compound, symmetry, case, functional, remark, result
reaction Pt(Cp)* + O* → Pt* + cyclo[CH(O)CHCHCHCH]* on Pt(111), -, -, harmonic transition-state theory on r2SCAN+rVV10//rev-vdW-DF2, "the same calculation in rev-vdW-DF2 missed its lab check on barriers; the saddle is only one stage's, and another may be higher; a much lower path may exist; DFT didn't follow the whole path", "log10 k_fwd (s⁻¹ per site, unit coverages) at 200 °C -4.6; log10 k_fwd (s⁻¹ per site, unit coverages) at 300 °C -1.8; log10 k_fwd (s⁻¹ per site, unit coverages) at 400 °C 0.2; log10 kb (s⁻¹ per site, unit coverages) at 300 °C 1.6"
diamond cubic Si, Fd-3m, "Sn on Si's site next to Te on Si's site, charge +1, spin 1/2, about C3v symmetry, nucleus: Si with 4 Si at 2.35 to 2.36 Å, 4.47 Å from the atom with the most spin, mean of 3 alike", hybrid DFT (HSE06), probably depends on the cell's size, atomic spin population (Voronoi partitioning) 0.002 electrons; net s-electron spin within the atom's projector augmented-wave sphere 0.002 electrons
O-precovered Ru(0001) (9.8 O per nm²) with adsorbed CH2CH2OH, -, supercell area of 1.02 nm², rev-vdW-DF2, -, shortest adsorbate-to-substrate C–Ru bond distance 2.17 angstrom; shortest adsorbate-to-substrate O–Ru bond distance 2.17 angstrom; C-H bond length of the adsorbed species 1.10 angstrom; d_C–C of the adsorbed species 1.50 angstrom; C-O bond length of the adsorbed species 1.48 angstrom; O-H bond length of the adsorbed species 0.98 angstrom
"hydroxylated anatase TiO2(001), with 4.7 terminal OH per nm²", -, "reaction O-H* + Ta(NMe2)5 → O-Ta(NMe2)4* + HNMe2 (first ligand exchange), 1.28 nm² cell", r2SCAN+rVV10, not checked against measurements, "E_rxn (separated products vs. separated reactants) -1.13 eV; ΔE_rxn from the separated reactants to the separated products, at the most favourable site found -1.59 eV; energy change from separated reactants to products still adsorbed on the surface -1.96 eV; desorption energy of the volatile product 0.83 eV"
V_Si near the interface of SiO2 on the polar faces of 4H-SiC, -, "0.7 Å inside 4H-SiC from interface 1, SiO2/4H-SiC on the (0001) Si face", hybrid DFT (HSE06), one site in one model; a metastable level; includes a wider rearrangement of the stack; its rebonding leaves an atom further out short of a bond; a broken-symmetry spin state; this method missed its lab check, (-1/-2) charge transition level above the VBM of 4H-SiC 2.06 eV
rock-salt magnesium oxide, -, "Cr_Mg defect, charge 0, spin 2, about D4h symmetry, nucleus: O with 5 Mg at 2.05 to 2.11 Å and 1 Cr at 2.17 Å, 2.17 Å from the atom with the most spin, mean of 4 alike", DD-PBE0 on HSE06 geometries, -, isotropic ¹⁷O HFCC -8.41 MHz; uniaxial hyperfine constant b of the oxygen-17 nucleus (A∥ = a + 2b) -0.62 MHz; quadrupolar coupling constant χ of oxygen-17 -0.21 MHz; atomic spin population (Voronoi partitioning) 0.054 electrons
"CH2NH2 on η2-CuAl(001), Al/Cu termination, axes chosen so that b < c < a", -, -, rev-vdW-DF2, -, "net adsorbate charge (Bader partitioning of the electron density) -0.81 e; adsorbate-induced work function change, one adsorbate per 1.23 nm² -0.43 eV; harmonic ν_max of the adsorbate 3331 cm-1"
beta-Ga2O3, C2/m, "Mg on Ga's site next to Mg on Ga's site, charge 0, spin 1, on the Ga site with 4 O at a mean 1.84 Å and the Ga site with 6 O at a mean 2.00 Å, about C1 symmetry, nucleus: Ga with 4 O at 1.81 to 1.90 Å, 4.82 Å from the atom with the most spin", hybrid DFT (HSE06), the isotropic part lacks core polarization, gallium-69 hyperfine parameter along the principal axis of weakest coupling -31.9 MHz; intermediate-magnitude principal value of the ⁶⁹Ga hyperfine tensor -32.8 MHz; ⁶⁹Ga A-tensor eigenvalue of largest magnitude -33.6 MHz
protonolysis reaction Si(CH3)4(g) + N2H4(g) → Si(CH3)3(NHNH2)(g) + CH4(g), -, -, PBE0-D3(BJ)//ωB97X-D3(BJ), the same calculation in ωB97M-V missed its lab check on activation energies, "ΔH‡ (298 K, singlet path, vs. separated reactants) 199.9 kJ mol⁻¹"
gas-phase ligand exchange Cu(iPr-amd) + SiH2Cl2 → CuH + SiHCl2N(C(CH3)(NCH(CH3)2))(CH(CH3)2), -, "iPr-amd: N,N'-diisopropylacetamidinate", ωB97X-D3(BJ), -, "ΔS‡(298 K, 1 bar) relative to separated reactants on the singlet surface -196.2 J/(mol K); ΔZPE‡ (singlet, relative to separated reactants) 6.0 kJ mol⁻¹"
an extra Zn atom in borophosphosilicate glass with three B and two P to 14 Si, -, "charge 0, mean over cells' lowest sites", PBEsol on r2SCAN geometries, not checked against measurements; the glass is a bond-switching model, solution energy referenced to bulk Zn 1.13 eV; solution energy relative to a free zinc atom -0.46 eV
amorphous In-Ga oxide (In:Ga = 3:1), -, "Ga atom (bonded to 4 O; to 5 O without the defect; 2.41 Å from the defect) at an O vacancy (charge +2; the missing O was bonded to 2 In and 2 Ga; nearest metals Ga at 2.3 Å, In at 2.3 Å, Ga at 2.4 Å, In at 2.6 Å and Ga at 3.4 Å)", DFT (r2SCAN), such values missed their lab check; a learned potential made the glass; includes a lasting rearrangement of the glass, ⁷¹Ga QCC (C_Q) 17.1 MHz; EFG asymmetry parameter η 0.37
solid Re(C7H11)(CO)3 (C7H11 has SMILES C=C(C)[CH-]C(=C)C), -, "molecular crystal, space group P21/m, 2 formula units per primitive cell, hypothetical packing copied from the Mn analogue", r2SCAN+rVV10//rev-vdW-DF2, the same calculation in rev-vdW-DF2 missed its lab check on differences between like compounds; melting and decomposition are ignored, decadic logarithm of the saturation pressure p_sat in Pa at 25 °C -1.6; decadic logarithm of the saturation pressure p_sat in Pa at 75 °C 0.9; decadic logarithm of the saturation pressure p_sat in Pa at 125 °C 2.7; subl. temp. (VP = 1 mmHg) 381 K
o-hafnium oxide, Pca21, "N_O–La_Hf center, energetically preferred configuration in each charge state", hybrid DFT (HSE06), the supercell may bias an open shell's anisotropy; a charge isn't stable at this strain; not checked against measurements, "CTL (+2/+1) referenced to the valence band edge, -2% in-plane biaxial strain on (001) 1.895 eV"
2H-aluminum nitride, -, "Zr_Al–Zn_Al center, charge -1, spin 1/2, about Cs symmetry, nucleus: Al with 4 N at 1.82 to 1.90 Å, 3.14 Å from the atom with the most spin, mean of 2 alike", DD-PBE0 on HSE06 geometries, -, ²⁷Al quadrupolar coupling constant 3.69 MHz; atomic spin population (Voronoi partitioning) 0.007 electrons
diamond-cubic germanium, -, "Os_Ge defect, energetically preferred configuration in each charge state", hybrid DFT (HSE06), one charge would lose its carrier to a band, "acceptor ionization energy (0/-1) 0.80 eV; shift per unit pressure of the (0/-1) defect level measured from the valence band edge, ET − EV 12 meV/GPa; pressure dependence of the (0/-1) level depth below EC, d(EC − ET)/dP 39 meV/GPa"
Mg1 O2 Zn1, Pmc21, "Mn_Mg defect, ordered alloy", DD-RSH-CAM, less sure for a partly filled d or f shell; a charge may not be stable; the host's gap may be too wide; this method missed its lab check, transition level ε(+3/+2) measured from the VBM 0.01 eV; transition level ε(+3/+2) measured down from the CBM 5.72 eV
W monomer on Ta(110) with a quarter of the first-layer atoms replaced by Ru, -, -, RPBE, not checked against measurements; the added element's arrangement is assumed, "ΔE_hop, easy direction 1.561 eV; Ea (exchange mechanism, adatom with surface atom) 1.041 eV"
"In-Ga-Zn oxide (amorphous, 2:3:1 metal atomic ratio)", -, "O atom (bonded to 2 In and 1 Ga; 3.28 Å from the defect) at an O vacancy (charge +2; the missing O was bonded to 2 In and 2 Ga; nearest metals Ga at 2.4 Å, In at 2.5 Å, Ga at 2.6 Å, In at 2.9 Å and In at 3.6 Å)", LAK on r2SCAN geometries, such values missed their lab check; a learned potential made the glass, nuclear quadrupole coupling constant C_Q of ¹⁷O 5.02 MHz
"individual Se atom on a defect-free, free-standing trigonal prismatic (1H) WS2 monolayer", -, saddle-point configuration for penetration, HSE06-D3(BJ) on r2SCAN+rVV10 geometries, bonds of the sheet break open; new bonds form within the sheet, calculated Eg at Γ (81-atom periodic sheet) 0.75 eV
hydroxylated α-Al2O3(0001) surface with 15.3 bridging OH groups per nm², -, "Si atom (in C4H13N2Si; bonded to H and 2 N, and to O of the surface) of the adsorbed product of the step O-H* + SiH(NMe2)3 → O-SiH(NMe2)2* + HNMe2, θ = 0.73 nm⁻²", r2SCAN+rVV10, the product may have lower forms, d_Si-N 1.75 angstrom
ZrN (zirconium nitride), Fm-3m, "Sb_N defect, chemical-potential range limited by precipitation of the pure elements or by vacancies forming spontaneously, without other compounds as competing phases", RPBE on r2SCAN geometries, not checked against measurements, "Sb impurity formation energy in the Zr-rich limit, referenced to bulk Sb 5.98 eV; Sb impurity formation energy in the N-rich limit, referenced to bulk Sb 7.95 eV"
gas-phase fragmentation Nb(t-C4H9)Cl4 → NbCl4 + t-C4H9, -, -, B2GP-PLYP-D3(BJ)//ωB97X-D3(BJ), not checked against measurements, energy required to break the bond at T = 0 K 1.40 eV
SiHI2 adsorbed on Si-terminated MnP-type RhSi(011) (axes b < a < c) precovered with 4.4 CH2CHCH2 per nm², -, supercell area of 1.58 nm², rev-vdW-DF2, "this method missed its lab check on clean surfaces; the layer rearranges into a higher form than its reference, and a lower one may exist; an adsorbed state may be short-lived", ΔΔE_ads vs. clean surface (positive = weaker binding) 1.11 eV
"substitutional Ti on Mo sites at the MoSi2(110)/TiN(111) interface (tetragonal MoSi2, N-terminated TiN)", -, "solute occupying the most open Mo site, one per 0.71 nm², surface cells matched 4:9, rotated by 0.1°, TiN strained 0.9% and 0.6%", DFT (r2SCAN), "not checked against measurements; an idealized interface, with no sites tried inside the TiN", "solute segregation energy, referenced to a substitutional site in bulk MoSi2 (negative values favour segregation) 0.19 eV"
clean Mo(110), -, "C atom (bonded to 2 H, N and C; C-N 1.47 Å, C-C 1.52 Å; one of 5 alike) of intact adsorbed Hf(NEt2)4, θ = 0.65 nm⁻²", r2SCAN ΔSCF on r2SCAN+rVV10 geometries, not checked against measurements, "core-level C 1s binding-energy shift (relative to C bonded to 2 H, N and C in gaseous Hf(NEt2)4, a mean over 8 such atoms, after adding the adsorbate-free surface's work function) -0.37 eV; initial-state part of the C 1s shift (relative to C bonded to 2 H, N and C in gaseous Hf(NEt2)4, a mean over 8 such atoms, after adding the adsorbate-free surface's work function) 2.09 eV; final-state (screening) part of the C 1s shift (relative to C bonded to 2 H, N and C in gaseous Hf(NEt2)4, a mean over 8 such atoms, after adding the adsorbate-free surface's work function) -2.46 eV"
solid Zr(CH2tBu)(C5H5)2(Me) (CH2tBu has SMILES CC(C)(C)[CH2-]), -, "molecular solid, Pbca (No. 61), 8 formula units per unit cell", r2SCAN+rVV10//rev-vdW-DF2, the same calculation in rev-vdW-DF2 missed its lab check on differences between like compounds, "static energy of sublimation ΔE_sub, phonons and molecular vibrations excluded 120.7 kJ mol⁻¹; enthalpy of sublimation at 298 K, estimated as the static sublimation energy minus 2RT 115.7 kJ mol⁻¹"
AuAl2 (purple plague), Fm-3m, "S_i diffusion, in its equilibrium configuration S kicks out a host Au atom and occupies its site", r2SCAN+rVV10 on rescaled r2SCAN geometries, "not checked against measurements; the lowest interstitial has a host atom off its site, which may take a high barrier to reach; in the undisturbed crystal it would dissolve less, bind to vacancies more strongly and perhaps move faster", migration barrier for 3D diffusion without ZPE correction 0.82 eV; 3D diffusion barrier with r2SCAN zero-point correction 0.83 eV
wurtzite GaN with 16.7% In on the cation sublattice, -, "(0001) film, εxx = εyy = -1%, single SQS cell (Ga40In8N48)", r2SCAN+rVV10, -, mean qB(Ga) 1.67 e
an O vacancy near the interface of orthorhombic HfO2(100) on amorphous Al2O3, -, "4.6 Å into the orthorhombic HfO2 from interface 2, at a site bonded to 3 Hf", TASK, one site in one model; the same calculation in HSE06 missed its lab check, trap level Et(+2/+1) referenced to EV of orthorhombic HfO2 3.21 eV; trap level Et(+1/0) referenced to EV of orthorhombic HfO2 3.76 eV; trap level Et(0/-2) referenced to EV of orthorhombic HfO2 4.93 eV
4H-SiC, P63mc, "Ge on Si's site next to O on C's site, 4H polytype, charge +1, spin 1/2, on the hexagonal site of C and the quasi-cubic site of Si, about Cs symmetry, nucleus: Si with 4 C at 1.87 to 1.89 Å, 3.09 Å from the atom with the most spin, mean of 2 alike", hybrid DFT (HSE06), the isotropic part lacks core polarization, isotropic ²⁹Si hyperfine parameter A_iso -18.3 MHz; ²⁹Si dipolar hyperfine coupling T (A∥ = a_iso + 2T) -0.93 MHz
V_Si near the Si2N2O/Si(001) interface, -, "Δz = 3.5 Å into Si from interface 2, site with coordination 4 (all Si)", DFT (r2SCAN), one site in one model; shallow levels aren't counted; a nearby site is lower; a lower state of another sort isn't counted; includes a wider rearrangement of the stack; the carrier is trapped on other atoms nearby; its rebonding leaves an atom further out short of a bond, "stable defect charge at EF − EV = 0, with EV that of Si 1 e; stable charge state at the Si CBM -2 e"